| compound | theory | remark | result |
|---|---|---|---|
| monolayer WSe2 on TiSe2 | r2SCAN+rVV10 with HSE06 band edges | this method failed a lab check: a barrier's change between two contacts, against spectra | φ$_{Bn}$ 1.783 eV; φ$_{Bp}$ -0.034 eV |
| Cmc21 Si2N2O(110) on Pbcn MgNb2O6(010) | r2SCAN+rVV10 | - | work of separation 2.66 J m⁻²; shortest nearest-neighbour distance across the interface 1.65 angstrom; interface dipole potential 1.02 eV |